DFT results

Crystal, Symmetry, System, Theory, Remark, Result
amorphous In-Ga-Zn-O (In:Ga:Zn = 1:3:6), -, "O atom (neighbours Zn at 1.90 Å (which has 4 O), Zn at 2.00 Å (3 O), Zn at 2.02 Å (5 O), In at 2.09 Å (6 O); 3.14 Å from the defect) at an O vacancy (charge +1; the missing O was bonded to 4 Zn; nearest metals Zn at 1.8 Å, Zn at 2.1 Å, Zn at 2.7 Å, Zn at 2.8 Å and Ga at 3.5 Å)", LAK on r2SCAN geometries, not checked against measurements; a learned potential made the glass; this form is never the stable one in HSE06, contact hyperfine parameter for O-17 -46.2 MHz; principal ¹⁷O hyperfine coupling constant of smallest magnitude -37.8 MHz; ¹⁷O hyperfine principal value (intermediate in magnitude) -38.0 MHz; ¹⁷O hyperfine principal value (largest in magnitude) -62.6 MHz
gaseous B(OEt)2, -, name: diethoxoboron, PBE0-D3(BJ)//ωB97X-D3(BJ), not checked against measurements, vertical IP 7.86 eV; adiabatic ionization energy (AIE) 5.77 eV; EA (vertical) -0.16 eV; adiabatic EA 0.34 eV; anion VDE 0.70 eV
adsorbate-free monoclinic HfO₂(-111) surface, -, "ordered monolayer of the alcohol C10H5F17O (R-OH → RO* + H*, R = 1H,1H,2H,2H-perfluorodecyl, H* on a surface anion), surface density 3.44 molecules per nm², 3 in each cell", r2SCAN+rVV10 on rev-vdW-DF2 geometries, "this kind of calculation missed its lab check; such changes were mostly too negative; protons moved, so the layer isn't quite the equation's product", WF shift vs. uncoated substrate (flat-band vacuum-level step) 0.14 eV
clean (111) surface of copper, -, "reaction Ru(tmm)(CO)3 → Ru(CO)3* + tmm* (Ru(tmm)(CO)3 = tricarbonyl(trimethylenemethane)ruthenium) at a full inhibitor layer of aniline (bound by aniline → C6H6N* + ½ H2; 5.4 per nm²), less one molecule per cell,, 1.48 nm² surface unit cell", r2SCAN+rVV10, -, shortest reacting Ru–C distance at the TS (of 4) 2.82 Å; longest of the 4 reacting Ru–C distances at the transition state 3.92 Å; TS bond length of the reacting C–Cu pair 3.06 Å
pair of neutral Be and Xe atoms in vacuum, -, "spin treatment: unrestricted, state: lowest found", scalar-relativistic r2SCAN, -, expectation value of the S² operator with the atoms 0.125 Å apart 2.01; expectation value of the S² operator with the atoms 0.15 Å apart 2.00; expectation value of the S² operator with the atoms 0.2 Å apart 2.00; expectation value of the S² operator with the atoms 0.25 Å apart 2.01; expectation value of the S² operator with the atoms 0.3 Å apart 2.01; expectation value of the S² operator with the atoms 0.35 Å apart 2.00
reaction step from MoF₆* and SiH₃* to MoF₅* and SiH₃F* on the Mo(321) facet, -, -, harmonic transition-state theory on optB88-vdW//rev-vdW-DF2, "the same calculation in rev-vdW-DF2 missed its lab check on barriers; only an estimate, as no saddle converged; a reactant or product has no intact minimum", "log10 k_b (s⁻¹ per site, unit coverages) at 300 °C -3.9"
"hydroxylated wurtzite ZnO(10-10), with 3.0 terminal OH, 3.0 bridging OH and 3.0 H2O per nm²", -, "reaction O-H* + TiCl4 → O-TiCl3* + HCl (first ligand exchange), surface cell area 1.34 nm²", HSE06-D3(BJ)//r2SCAN+rVV10, not checked against measurements; other bonds change too, "adsorption energy before reaction, E(adsorbed) − E(separated) -1.69 eV; energy of reaction between isolated reactants and isolated products -1.10 eV; reaction energy ΔE, separated reactants → adsorbed products (before desorption) -1.55 eV; energy of desorption of the gaseous product 0.45 eV"
diamond cubic Si, Fd-3m, "N on Si's site next to Sb on Si's site, charge 0, C3v symmetry, local vibrational mode: the only one, 2-fold degenerate", r2SCAN, -, Δω_harm (¹⁴N → ¹⁵N at the defect N) -17.8 cm-1
"clean Si(001)-2×1, with one Ge atom just under the site", -, "reaction SiH3CH3(g) → SiH2CH3* + H* (dissociative adsorption) at the two atoms of one dimer (bare Si and bare Si), 2.36 nm² cell", HSE06-D3(BJ)//r2SCAN+rVV10, not checked against measurements, "adsorption energy before reaction, E(adsorbed) − E(separated) -0.75 eV; energy of reaction, from isolated reactants to product -2.43 eV"
stack of two identically oriented 1H-WS₂ monolayers with no lateral offset, -, "biaxial strain ε = -2%, site order: bottom to top, uppercase = anion", HSE06-D3(BJ) on r2SCAN+rVV10 geometries, "not checked against measurements; sensitive to the layer spacing, which this method didn't relax", energy difference ΔE with respect to the AbA BcB stacking order 116.94 meV per unit cell
Br⁺ fragment ion production via e⁻ + NbOBr₃ → NbOBr₂ + Br⁺ + 2e⁻ in the gas phase, -, -, B2GP-PLYP-D3(BJ)//ωB97X-D3(BJ), not checked against measurements, thermodynamic threshold (T = 0 K) 15.63 eV
aqueous reaction H3PO4 + H12N4O2Si4 (SMILES O[Si]1(O)N[SiH2]N[SiH2]N[SiH2]N1) → Si(OH)2(OP(O)(OH)2)(NHSiH2NHSiH2NHSiH2NH2), -, "in pure water, 1 M undissociated molecules, continuum solvation only", DLPNO-CCSD(T)/CBS//B3LYP-D4 plus ωB97M-V/SMD solvation, checked against only a few measurements, Gibbs free energy of reaction at 25 °C -53.3 kJ mol⁻¹
gaseous AlH(iPr)⁻, -, "singlet, anion of: hydrido(isopropyl)aluminium", ωB97X-D3(BJ), -, zero-point energy 2.633 eV
wurtzite AlN with Ca on 16.7% of the cation sites and Ta on 8.33% of the cation sites, -, "stress-free, one quasi-random Al36Ca8Ta4N48 cell, uniform polarization reversal through the layered hexagonal structure", r2SCAN+rVV10, -, transition-state volume per cation 22.04 Å^3; axial ratio c/a at the transition state 1.253; calculated energy band gap (at the transition state) 1.25 eV
one Ar atom on free-standing monovacancy (V_C) graphene, -, -, transition-state theory on HSE06-D3(BJ) on r2SCAN+rVV10 geometries, "not checked against measurements; rough, by a factor of ten or more; no tunnelling", "log10 of the crossing frequency in s⁻¹ through a single pore from the gas at 1 bar, 25 °C -151.2; log10 of the crossing frequency in s⁻¹ through a single pore from the gas at 1 bar, 400 °C -63.7"
amorphous Si3N4 with 4.3 NH2 and 4.3 NH per nm², -, "reaction RuO4 → RuO4* (in which the surface's Si-N bond parts) at a full inhibitor layer of acetylacetone (enol) (bound by Hacac + NH2* → C5H7O2* + NH3; 3.4 per nm²), 1.16 nm² cell", rev-vdW-DF2//r2SCAN+rVV10, "not checked against measurements; from a constrained structure, not a true saddle; its edge-sharing tetrahedra may be unusually reactive; one patch of a glass that a learned potential made; the slab has a lower form", "transition-state energy referenced to the reactants at infinite separation 2.60 eV; transition-state energy relative to the adsorbed state 3.00 eV; transition-state destabilization by the inhibitor (positive if raised), inhibited minus uninhibited surface at their respective best sites 2.27 eV"